Simulation summary

Task: estimate the r2SCAN+U result for NiMgNaAtO₆ (#149).
Answer: avg. Bader vol. (Na) 10.1 Å3, avg. Bader vol. (Mg) 4.5 Å3, avg. Bader vol. (Ni) 9.1 Å3, avg. Bader vol. (At) 11.6 Å3 and avg. Bader vol. (O) 16.6 Å3

Q: What does DFT (r2SCAN) give for Ba₄Sn₅Ge₂ (barium tin germanide) (#10)?
A: The Drude plasma frequency is 2.53 eV, the rms electron group velocity at E_F is 3.93 ×10⁵ m/s, the product of resistivity and mean free path is 33.3 ×10⁻¹⁶ Ω m², the ω_p,min is 2.38 eV, the largest intraband plasma frequency is 2.76 eV and the ρλ product along the best axis is 30.4 ×10⁻¹⁶ Ω m².

Task: estimate the r2SCAN + SOC result for RhVO₄ (rhodium vanadate) (#109).
Answer: spin splitting of the valence band 0.00 meV and spin splitting of the conduction band 0.00 meV

Q: What does DFT (r2SCAN) give for intermetallic ScHfSn₄ (#38)?
A: The Drude plasma frequency is 3.93 eV, the rms electron group velocity at E_F is 6.48 ×10⁵ m/s, the product of resistivity and mean free path is 22.5 ×10⁻¹⁶ Ω m², the ω_p,min is 2.93 eV, the largest intraband plasma frequency is 4.87 eV and the ρλ product along the best axis is 15.7 ×10⁻¹⁶ Ω m².

Q: What does DFT (r2SCAN) give for intermetallic Ba₂HgSn (#225)?
A: The C11 is 51.0 GPa, the C12 is 16.3 GPa and the C44 is 19.9 GPa.

Task: estimate the DFT (r2SCAN) result for intermetallic LaNi₄Zn₂ (#139).
Answer: electric field gradient V_zz at La -13.4 ×10²¹ V/m², (V_xx − V_yy)/V_zz at the La site 0.00, La NQCC (absolute value) 66.9 MHz, highest pure quadrupole resonance frequency of lanthanum 14.3 MHz, electric field gradient V_zz at Ni 4.02 ×10²¹ V/m² and (V_xx − V_yy)/V_zz at the Ni site 0.16

Q: What does DFT (r2SCAN) give for AcReH9 (P63/mmc)?
A: The DOS at E_F is 0.13 per eV per atom.

Task: estimate the DFT (r2SCAN) result for intermetallic Mg₃Ga₅ (#63).
Answer: DOS at E_F 0.22 per eV per atom

Task: estimate the DFT (r2SCAN) result for alluaudite-type KCu₄As₃O₁₂.
Answer: formation energy -1.21 eV/atom

Task: estimate the DFT (r2SCAN) result for intermetallic Mg₂Ni₂Sn (#71).
Answer: ε_2^inter(0.5 eV) 81, ε_2^inter(0.75 eV) 19, ε_2^inter(1 eV) 15, ε_2^inter(1.25 eV) 21, ε_2^inter(1.5 eV) 16 and ε_2^inter(2 eV) 14

Task: estimate the hybrid DFT (HSE06) result for CrP₄O₁₂ (#4).
Answer: theoretical direct band gap 1.72 eV

Task: estimate the DFT (r2SCAN) result for Ti2Ni2Sb (P4/mbm).
Answer: modulus of rigidity (G) 59.6 GPa, elastic modulus 158 GPa, Poisson's coefficient ν 0.33, theoretical density 7.48 g/cm3, bulk modulus (K) 150 GPa and universal anisotropy factor A_U 0.59

Q: What does DFT (r2SCAN) give for Sc₂HfIr₃Ge₃ (scandium hafnium iridium germanide) (#38)?
A: The C44 is 103 GPa, the C55 is 86.0 GPa and the C66 is 93.8 GPa.

Task: estimate the r2SCAN+rVV10 result for BaAs (barium arsenide) (#71).
Answer: ratio of bulk modulus to shear modulus 2.99, longitudinal elastic wave velocity (v_l) 3.26 km s⁻¹, transverse elastic wave velocity v_t 1.57 km s⁻¹, mean acoustic wave velocity 1.76 km s⁻¹, characteristic Debye temperature Θ 157 K and κ_L,min 0.32 W/mK

Q: What does DFT (r2SCAN) give for Sc2Pt2GeSi3 (Cm)?
A: The C11 is 228 GPa, the C12 is 85.7 GPa, the C13 is 80.7 GPa, the C22 is 260 GPa, the C23 is 114 GPa and the C33 is 199 GPa.

Task: estimate the DFT (r2SCAN) result for Li₂ThAs₂ (lithium thorium arsenide) (#164).
Answer: electron mass m* in the basal (ab) plane 0.62 m0 and electron effective mass along [001] 1.0 m0

Q: What does DFT (r2SCAN) give for Y₂ZrS₅ (yttrium zirconium sulfide) (#62)?
A: The electron density-of-states effective mass is 0.89 m0, the conduction band effective density of states N_c at 300 K is 2.1e+19 cm⁻³, the energy separation between the two lowest conduction bands is 0.28 eV, the hole effective mass m_h* is 0.73 m0, the effective hole mass for density of states calculations is 0.69 m0 and the VB effective density of states at 300 K is 1.4e+19 cm⁻³.

Q: What does DFT (r2SCAN) give for intermetallic Rh₃Ga₂Al₂ (#166)?
A: The 4d orbital population per Rh atom (occupied states) is 8.5, the rhodium 4d band centre (filled states only, Fermi level at zero) is -2.84 eV, the 4s orbital population per Ga atom (occupied states) is 1.0, the gallium 4s band centre (filled states only, Fermi level at zero) is -7.11 eV, the 4p orbital population per Ga atom (occupied states) is 2.0 and the gallium 4p band centre (filled states only, Fermi level at zero) is -3.66 eV.

Q: What does DFT (r2SCAN) give for intermetallic Mg₃Zn₁₃ (#38)?
A: The perceptual lightness L* is 94, the redness (a*) is 3, the CIELAB b* is 2 and the metric chroma C*_ab is 4.

Task: estimate the DFT (r2SCAN) result for intermetallic SrInSn₄ (#71) (remark: metallic, and in good metals electrons carry most of the heat).
Answer: ratio of bulk modulus to shear modulus 1.90, longitudinal elastic wave velocity (v_l) 3.25 km s⁻¹, transverse elastic wave velocity v_t 1.81 km s⁻¹, mean acoustic wave velocity 2.01 km s⁻¹, characteristic Debye temperature Θ 194 K and κ_L,min 0.40 W/mK

Task: estimate the DFT (r2SCAN) result for intermetallic Zr₂Rh₂In₃ (#12).
Answer: ρ × λ (worst axis) 33.8 ×10⁻¹⁶ Ω m²

Q: What does DFT (r2SCAN) give for intermetallic BaSrAg₁₀ (#47)?
A: The ε_2^inter(3 eV) is 2.1 and the ε_2^inter(5 eV) is 4.5.

Task: estimate the DFT (r2SCAN) result for SnRhNiLaP (#129).
Answer: C11 202 GPa, C12 83.6 GPa, C13 104 GPa, C33 204 GPa, C44 83.6 GPa and C66 88.3 GPa

Task: estimate the hybrid DFT (HSE06) result for Na₂LiCeF₈ (sodium lithium cerium fluoride) (#10).
Answer: theoretical electronic band gap 4.33 eV

Task: estimate the r2SCAN+rVV10 result for KNaNbBr₆ (potassium sodium niobium bromide) (#163).
Answer: net magnetic moment μ 0.11 Bohr magnetons per atom

Q: What does r2SCAN+U give for post-spinel manganese(II,III) oxide?
A: The effective mass of electrons is 2.00 m0.

Q: What does r2SCAN+rVV10 give for PuTe3 (Cmcm)?
A: The 6d orbital population per Pu atom (occupied states) is 2.4, the 5f orbital population per Pu atom (occupied states) is 5.3, the plutonium 5f band centre (filled states only, Fermi level at zero) is -1.21 eV, the 5s orbital population per Te atom (occupied states) is 1.7, the tellurium 5s band centre (filled states only, Fermi level at zero) is -11.20 eV and the 5p orbital population per Te atom (occupied states) is 4.1.

Q: What does DFT (r2SCAN) give for intermetallic YZrCu (#129)?
A: The electric field gradient V_zz at Cu is 4.70 ×10²¹ V/m², the (V_xx − V_yy)/V_zz at the Cu site is 0.00, the Cu NQCC (absolute value) is 25.0 MHz and the highest pure quadrupole resonance frequency of copper is 12.5 MHz.

Q: What does DFT (r2SCAN) give for intermetallic LaFeAl₁₁ (#12)?
A: The avg. Bader vol. (La) is 22.1 Å3, the avg. Bader vol. (Fe) is 21.4 Å3 and the avg. Bader vol. (Al) is 16.1 Å3.

Task: estimate the DFT (r2SCAN) result for ErZnGa (P63/mmc).
Answer: perceptual lightness L* 75, redness (a*) 6, CIELAB b* 11 and metric chroma C*_ab 13

Task: estimate the r2SCAN+rVV10 result for In₅Te₆ (indium telluride) (#12).
Answer: modulus of rigidity (G) 23.0 GPa, elastic modulus 58.7 GPa, Poisson's coefficient ν 0.28, theoretical density 6.65 g/cm3, bulk modulus (K) 43.6 GPa and universal anisotropy factor A_U 0.26

Task: estimate the r2SCAN+rVV10 result for NdHoCl₃ (neodymium holmium chloride) (#12) (remark: 4f levels left out).
Answer: formation energy relative to the convex hull 4 meV atom⁻¹ and theoretical density 5.19 g/cm3